At the r²SCAN level, Co_Ni in NiCu3 (I4/mmm, #139) (substitution level 1/8) shows a unit-cell edge length a of 3.575 Å, a lattice parameter c of 7.000 Å, a mean distance between the dopant and its 12 nearest neighbours of 2.522 Å and a relative change in mean atomic volume of 0.484 %.

At the r2SCAN+SOC level, YbNi2Si2(100) surface (I4/mmm, #139) (3.9-Å-thick slab) shows a work function φ of 4.14 eV.

According to vdW-DF3-opt2, Pd_Al in alpha2-Ti3Al (substitution level 1/6) has a ΔE_sub of 0.43 eV.

According to AM05, the (11-20) surface of SrLaPt2As2 (P-3m1) (4.3 Å film) (remark: doubtful: it includes the strain energy of another functional's geometry) has a γ_surf of 1.02 J/m^2.

At the r2SCAN+rVV10 level, neutral v_K in KAlS2 (C2, #5) (relative to the pure elements, supercell of 32 atoms) shows a formation energy E_f of 4.22 eV.

At the r²SCAN level, Sc6SiSe5(010) surface (C2/m, #12) (11.5-Å-thick slab) shows a work function φ of 2.95 eV.

At the r²SCAN level, Fe2Pd6Ag (C2/m, #12) shows an E_f of -0.13 eV/atom.

According to SCAN+rVV10, Cu_Hg in HgSe (P42/mnm, #136) (substitution level 1/16) (remark: doubtful) has a net spin magnetic moment per cell of 0.499 μB and a highest spin magnetic moment among all atomic sites of 0.131 μB.

According to GGA-PBEsol, neutral Se_Ag in SrScAgSSe2 (Cmcm, #63) (36 atoms per supercell) has a computed max. energy gap near EF of 0.638 eV and a computed energy of the lowest unoccupied state relative to the highest occupied state of 0.000 eV.

At the r2SCAN+D3(BJ) level, a 2D form of SnPtS3Se (Cm, #8) (3-layer-thick film) (remark: doubtful) shows a conduction band minimum below the vacuum level of 5.08 eV.

According to r²SCAN, Lu_Sc in Sc2MnPd9 (P4/mmm, #123) (substitution level 1/4) has a ΔE_sub of -0.10 eV.

According to HSE, Mg3RhPd2Ga3 (P-62m, #189) has an average DOS within approximately ±0.4 eV of the Fermi level of 0.300 states/eV per atom.

At the LC-ωPBE+SOC level, Tl_Cs (4-fold site) in Cs4In2S5 (P-1, #2) (substitution level 1/16) (remark: doubtful: the k-points may have missed a band edge, or a crossing of bands) shows a computed max. energy gap near EF of 8.146 eV and a computed energy of the lowest unoccupied state relative to the highest occupied state of 8.146 eV.

According to PBEsol0, Rb3KIn4Sb4H4 (R3m, #160) has a computed energy band gap of 1.95 eV.

At the LDA level, ScRuGa3 (Pm-3m, #221) shows an average DOS within approximately ±0.4 eV of the Fermi level of 0.372 states/eV per atom.

According to GGA-PBEsol, Fe2Ni(001) surface (Cmcm, #63) (5.1-Å-thick slab) has a net magnetization of 2.07 Bohr magnetons per atom.

At the HSE level, MoSTe (P-6m2) shows a computed energy of the lowest unoccupied state relative to the highest occupied state of 0.000 eV.

According to HSE06+D3(BJ), a 2D form of Be2H3BO5 (P1, #1) (number of layers: 1) (remark: doubtful: it includes the strain energy of another functional's geometry) has an E_f of -1.89 eV/atom.

According to GGA-PBEsol, neutral v_Mg in BaMgAg (P4/nmm, #129) (24 atoms per supercell) has an average DOS within approximately ±0.4 eV of the Fermi level of 0.756 states/eV per atom.

At the optB88-vdW level, ordered V3As0.5P0.5 (Pm-3, #200) shows an average DOS within approximately ±0.4 eV of the Fermi level of 0.807 states/eV per atom.

According to r²SCAN, CuAgZnSiS4 (Pc, #7) has an E_f of -0.64 eV/atom.

According to vdW-DF-C09, V3CrSe8 (R-3m, #166) (remark: doubtful: it includes the strain energy of another functional's geometry) has an E_f of -0.62 eV/atom.

According to GGA-PBEsol, CuAg3Bi2O6 (Pc, #7) has a Hill shear modulus of 20.90 GPa, a VRH Young's modulus of 58.48 GPa, a νH of 0.399, a longitudinal sound speed in the polycrystalline material of 3.819 km/s, a speed of sound (shear waves, polycrystal) of 1.565 km/s and an elastic Debye temperature θD of 215.7 K.

According to GGA-PBEsol, MgCd3Pt6Si2 (R3m, #160) (remark: doubtful: the average over energy may be far from the value at the Fermi level itself, and can even change the other way) has an average DOS within approximately ±0.4 eV of the Fermi level of 0.266 states/eV per atom.